At the r2SCAN shifted to the HSE06 gap level, Li3MnCr2S6 (C2/m) shows a zero-frequency electronic refractive index of 2.97, a high-frequency relative permittivity of 8.79, an index of refraction at 589 nm of 2.97, an optical birefringence (λ → ∞) of 0.466, a birefringence (λ = 589 nm) of 0.689 and a photon energy hν at the 1 per micron onset of direct absorption of 0.91 eV.